First-principles data

bare Ru(0001), reaction Co(CO)3(NO) → Co(CO)2(NO)* + CO*, 1.01 nm² cell, gas at 10 Pa by transition-state theory on optB88-vdW//r2SCAN+rVV10 (remark: r2SCAN+rVV10 missed its lab check on sticking probabilities; the product can fall back, so it assumes a further step that takes 1 s; the saddle may be that of another motion) -> log10 of the site-normalized net reaction rate in s⁻¹ at 150 °C, with competing channels neglected 3.3, log10 of the site-normalized net reaction rate in s⁻¹ at 250 °C, with competing channels neglected 3.0, log10 of the site-normalized net reaction rate in s⁻¹ at 350 °C, with competing channels neglected 2.7, log10 of the site-normalized net reaction rate in s⁻¹ at 450 °C, with competing channels neglected 2.5
amorphous Al2O3 with 7.2 OH per nm², reaction O-H* + SiCl4 → O-SiCl3* + HCl, 1.11 nm² cell, gas at 10 Pa by transition-state theory on HSE06-D3(BJ)//r2SCAN+rVV10 (remark: r2SCAN+rVV10 missed its lab check on sticking probabilities; a lower path may exist; an adduct forms first, over the path's highest saddle; includes a surface proton's move; one patch of a glass that a learned potential made; other bonds change too; the slab has a lower form) -> log10 of the site-normalized net reaction rate in s⁻¹ at 150 °C, with competing channels neglected 4.3, log10 of the site-normalized net reaction rate in s⁻¹ at 250 °C, with competing channels neglected 4.0, log10 of the site-normalized net reaction rate in s⁻¹ at 350 °C, with competing channels neglected 3.5, log10 of the site-normalized net reaction rate in s⁻¹ at 450 °C, with competing channels neglected 3.1
Si0.5Ge0.5(100) with OH on the Si end and H on the Ge end of each dimer, placed on alternate sides of the row, reaction MoO2Cl2 → MoO2Cl* + Cl* (opening one of the surface's Si-Ge bonds), surface cell area 1.22 nm², p = 10 Pa by transition-state theory on rev-vdW-DF2//r2SCAN+rVV10 (remark: this method missed its lab check on sticking probabilities; a lower, reacted state exists; a structure isn't fully relaxed; its electronic state is in doubt; one random arrangement of the alloy; other bonds change too; the product can fall back, so it assumes a further step that takes 1 s; with estimated vibrations) -> log10 of the site-normalized net reaction rate in s⁻¹ at 150 °C, with competing channels neglected -5.1, log10 of the site-normalized net reaction rate in s⁻¹ at 250 °C, with competing channels neglected -6.9, log10 of the site-normalized net reaction rate in s⁻¹ at 350 °C, with competing channels neglected -8.0, log10 of the site-normalized net reaction rate in s⁻¹ at 450 °C, with competing channels neglected -8.8
bare Cu(111), reaction SiMe2Cl2 → SiC2H6Cl* + Cl* (SiMe2Cl2 = dichlorodimethylsilane), 0.88 nm² cell, gas at 10 Pa by transition-state theory on r2SCAN+rVV10 (remark: this method missed its lab check on sticking probabilities; the product can fall back, so it assumes a further step that takes 1 s) -> log10 of the site-normalized net reaction rate in s⁻¹ at 150 °C, with competing channels neglected -4.3, log10 of the site-normalized net reaction rate in s⁻¹ at 250 °C, with competing channels neglected -3.4, log10 of the site-normalized net reaction rate in s⁻¹ at 350 °C, with competing channels neglected -3.2, log10 of the site-normalized net reaction rate in s⁻¹ at 450 °C, with competing channels neglected -4.2
methylated a-SiO2 representing SiOCH, with surface densities of 2.8 nm⁻² for Si-CH3 and 1.4 nm⁻² for OH, reaction [C7H18NO2Si]* + Ru(tmm)(CO)3 → [C7H18NO2Si]Ru(tmm)(CO)2* + CO (Ru(tmm)(CO)3 = tricarbonyl(trimethylenemethane)ruthenium) at a full inhibitor layer of (3-aminopropyl)triethoxysilane (bound by APTES + H* → SiC7H18NO2* + C2H6O; 0.7 per nm²), surface cell area 1.45 nm², p = 10 Pa by transition-state theory on rev-vdW-DF2//r2SCAN+rVV10 (remark: not checked against measurements; an unconfirmed saddle; one patch of a glass that a learned potential made; the slab may have a lower form; with estimated vibrations) -> log10 of the site-normalized net reaction rate in s⁻¹ at 150 °C, with competing channels neglected -15.8, log10 of the site-normalized net reaction rate in s⁻¹ at 250 °C, with competing channels neglected -12.9, log10 of the site-normalized net reaction rate in s⁻¹ at 350 °C, with competing channels neglected -10.9
bare W(110), reaction AlEt3 → C6H14Al* + H* (by C-H scission; AlEt3 = triethylaluminium) at a full inhibitor layer of butanethiol (bound by BuSH → C4H9S* + ½ H2; 6.1 per nm²), less one molecule per cell,, 1.48 nm² cell, gas at 10 Pa by transition-state theory on r2SCAN+rVV10 (remark: not checked against measurements; assumes that the H is carried off; from a constrained structure, not a true saddle; the inhibitors move aside, over an unknown barrier; the reference layer relaxed to a lower form; the top may be a constrained point on the way into the layer; with estimated vibrations) -> log10 of the site-normalized net reaction rate in s⁻¹ at 150 °C, with competing channels neglected -8.6, log10 of the site-normalized net reaction rate in s⁻¹ at 250 °C, with competing channels neglected -7.6, log10 of the site-normalized net reaction rate in s⁻¹ at 350 °C, with competing channels neglected -6.9
bare TiN(100), reaction Ru(EtCp)2 → C14H17Ru* + H* (by C-H scission, on the surface's metal atoms; Ru(EtCp)2 = bis(ethylcyclopentadienyl)ruthenium) at a full inhibitor layer of p-toluidine (bound by toluidine → C7H8N* + ½ H2; 5.6 per nm²), 1.78 nm² cell, gas at 10 Pa by transition-state theory on r2SCAN+rVV10 (remark: not checked against measurements; a surface atom is drawn up, over an unknown barrier; from a constrained structure, not a true saddle; its electronic state is in doubt; the final products' energy is unknown; with estimated vibrations) -> log10 of the site-normalized net reaction rate in s⁻¹ at 150 °C, with competing channels neglected -78.5, log10 of the site-normalized net reaction rate in s⁻¹ at 250 °C, with competing channels neglected -63.6, log10 of the site-normalized net reaction rate in s⁻¹ at 350 °C, with competing channels neglected -53.5
a-HfO2 slab with 6.7 surface OH per nm², reaction [C8H17O3P]H* + Hf(NMe2)4 → [C8H17O3P]Hf(NMe2)3* + HNMe2 (Hf(NMe2)4 = tetrakis(dimethylamido)hafnium) at a full inhibitor layer of octylphosphonic acid (bound by OctPO3H2 + OH* → PC8H17O3* + H* + H2O; 5.0 per nm²), less one molecule per cell,, surface cell area 1.19 nm², p = 10 Pa by transition-state theory on rev-vdW-DF2//r2SCAN+rVV10 (remark: not checked against measurements; from a constrained structure, not a true saddle; one patch of a glass that a learned potential made; the final products' energy is unknown; the reference layer relaxed to a lower form; with estimated vibrations) -> log10 of the site-normalized net reaction rate in s⁻¹ at 150 °C, with competing channels neglected -59.2, log10 of the site-normalized net reaction rate in s⁻¹ at 250 °C, with competing channels neglected -49.4, log10 of the site-normalized net reaction rate in s⁻¹ at 350 °C, with competing channels neglected -42.7
wurtzite CoO(0001) with 5.7 bridging OH per nm² (a model of native cobalt oxide), reaction C3H9OSi* + H2 → C3H10OSi + H* at a full inhibitor layer of (dimethylamino)trimethylsilane (bound by SiMe3(NMe2) + H* → SiC3H9* + C2H7N; 2.8 per nm²), surface cell area 1.40 nm², p = 10 Pa by transition-state theory on r2SCAN+rVV10 (remark: this method missed its lab check on layers' densities and losses) -> log10 of the site-normalized net reaction rate in s⁻¹ at 150 °C, with competing channels neglected -11.5, log10 of the site-normalized net reaction rate in s⁻¹ at 250 °C, with competing channels neglected -7.7, log10 of the site-normalized net reaction rate in s⁻¹ at 350 °C, with competing channels neglected -5.1, log10 of the site-normalized net reaction rate in s⁻¹ at 450 °C, with competing channels neglected -3.2
a-Ta2O5 slab with 4.7 surface OH per nm², reaction MoCl5 → MoCl4* + Cl* at a full inhibitor layer of trimethoxy(propyl)silane (bound by Si(nPr)(OMe)3 + H* → SiC5H13O2* + CH4O; 1.6 per nm²), less one molecule per cell,, surface cell area 1.27 nm², p = 10 Pa by transition-state theory on r2SCAN+rVV10 (remark: not checked against measurements; from a constrained structure, not a true saddle; in the adsorbed product the ligand only bridges to the surface; no saddle was found; one patch of a glass that a learned potential made; the product can fall back, so it assumes a further step that takes 1 s; the slab has a lower form; with estimated vibrations) -> log10 of the site-normalized net reaction rate in s⁻¹ at 250 °C, with competing channels neglected -1.2, log10 of the site-normalized net reaction rate in s⁻¹ at 400 °C, with competing channels neglected -3.8, log10 of the site-normalized net reaction rate in s⁻¹ at 550 °C, with competing channels neglected -5.5
amorphous MoO3 with 4.1 OH per nm² (a model of molybdenum's native oxide), reaction O-H* + Ru(cymene)(chd) → O-Ru(cymene)(chd·H)* (Ru(cymene)(chd) = (1,3-cyclohexadiene)(p-cymene)ruthenium), 1.46 nm² cell, gas at 10 Pa by transition-state theory on HSE06-D3(BJ)//r2SCAN+rVV10 (remark: r2SCAN+rVV10 missed its lab check on sticking probabilities; a lower path may exist; an upper limit; from a constrained structure, not a true saddle; one patch of a glass that a learned potential made; the product can fall back, so it assumes a further step that takes 1 s; with estimated vibrations) -> log10 of the site-normalized net reaction rate in s⁻¹ at 150 °C, with competing channels neglected -7.2, log10 of the site-normalized net reaction rate in s⁻¹ at 250 °C, with competing channels neglected -5.9, log10 of the site-normalized net reaction rate in s⁻¹ at 350 °C, with competing channels neglected -6.5, log10 of the site-normalized net reaction rate in s⁻¹ at 450 °C, with competing channels neglected -7.7
bare Pt(111), reaction [C4H9O3P]H* + Hf(NMe2)4 → [C4H9O3P]Hf(NMe2)3* + HNMe2 (Hf(NMe2)4 = tetrakis(dimethylamido)hafnium) at a full inhibitor layer of butylphosphonic acid (bound by BuPO3H2 → PC4H10O3* + ½ H2; 4.8 per nm²), less one molecule per cell,, 1.67 nm² cell, gas at 10 Pa by transition-state theory on r2SCAN+rVV10 (remark: not checked against measurements; an upper limit; the reference layer relaxed to a lower form; with estimated vibrations) -> log10 of the site-normalized net reaction rate in s⁻¹ at 150 °C, with competing channels neglected 4.1, log10 of the site-normalized net reaction rate in s⁻¹ at 250 °C, with competing channels neglected 4.1, log10 of the site-normalized net reaction rate in s⁻¹ at 350 °C, with competing channels neglected 4.0
clean Co(0001), reaction Co(CO)3(NO) → Co(CO)2(NO)* + CO*, surface cell area 0.84 nm², p = 10 Pa by transition-state theory on r2SCAN+rVV10 (remark: this method missed its lab check on sticking probabilities; the product can fall back, so it assumes a further step that takes 1 s) -> log10 of the site-normalized net reaction rate in s⁻¹ at 150 °C, with competing channels neglected 2.7, log10 of the site-normalized net reaction rate in s⁻¹ at 250 °C, with competing channels neglected 2.3, log10 of the site-normalized net reaction rate in s⁻¹ at 350 °C, with competing channels neglected 2.0, log10 of the site-normalized net reaction rate in s⁻¹ at 450 °C, with competing channels neglected 1.7
NH2/NH-terminated amorphous Si3N4 (4.3 NH2/nm², 4.3 NH/nm²), reaction N-H* + APTES → N-Si(OEt)2(C3H8N)* + EtOH (APTES = (3-aminopropyl)triethoxysilane), surface cell area 1.16 nm², p = 10 Pa by transition-state theory on r2SCAN+rVV10 (remark: this method missed its lab check on sticking probabilities; a higher saddle may lie on the way; an unconfirmed saddle; an upper limit; crowded by its periodic images; from a constrained structure, not a true saddle; its edge-sharing tetrahedra may be unusually reactive; one patch of a glass that a learned potential made; the slab has a lower form; with estimated vibrations) -> log10 of the site-normalized net reaction rate in s⁻¹ at 150 °C, with competing channels neglected -6.6, log10 of the site-normalized net reaction rate in s⁻¹ at 250 °C, with competing channels neglected -6.2, log10 of the site-normalized net reaction rate in s⁻¹ at 350 °C, with competing channels neglected -5.9, log10 of the site-normalized net reaction rate in s⁻¹ at 450 °C, with competing channels neglected -5.7
hydroxylated monoclinic ZrO2(-111), with 4.5 bridging OH per nm², carrying the product of O-H* + Ru(EtCp)(dmpd) → O-Ru(EtCp)* + Hdmpd, reaction Ru(EtCp)* + H2 → RuH(EtCp)* + H* (with that H on an atom that held the fragment), 1.33 nm² cell, gas at 10 Pa by transition-state theory on rev-vdW-DF2//r2SCAN+rVV10 (remark: not checked against measurements; a barrierless path may exist; includes a rearrangement of the surface; the adsorbed and transition states count from slightly different forms of the surface; the product can fall back, so it assumes a further step that takes 1 s; the reference surface relaxed to a lower form; the surface rearranged as it relaxed; with estimated vibrations) -> log10 of the site-normalized net reaction rate in s⁻¹ at 150 °C, with competing channels neglected -5.1, log10 of the site-normalized net reaction rate in s⁻¹ at 250 °C, with competing channels neglected -6.1, log10 of the site-normalized net reaction rate in s⁻¹ at 350 °C, with competing channels neglected -6.8, log10 of the site-normalized net reaction rate in s⁻¹ at 450 °C, with competing channels neglected -7.3
OH-terminated disordered RuO2 layer on Ru(0001) at 3.8 OH/nm², modelling native ruthenium oxide, reaction O-H* + MoO2Br2 → O-MoO2Br* + HBr, surface cell area 1.57 nm², p = 10 Pa by transition-state theory on optB88-vdW//r2SCAN+rVV10 (remark: r2SCAN+rVV10 missed its lab check on sticking probabilities; includes a change of the surface's moments; its electronic state is in doubt; one patch of a glass that a learned potential made; the adsorbed molecule has a nearly broken bond; the product isn't quite the equation's) -> log10 of the site-normalized net reaction rate in s⁻¹ at 150 °C, with competing channels neglected -0.2, log10 of the site-normalized net reaction rate in s⁻¹ at 250 °C, with competing channels neglected 3.0, log10 of the site-normalized net reaction rate in s⁻¹ at 350 °C, with competing channels neglected 4.0, log10 of the site-normalized net reaction rate in s⁻¹ at 450 °C, with competing channels neglected 4.0